[PBE] HfNi3Si3Ge (Pm): avg. NN distance at the Ni site (7 neighbors) = 2.458 Å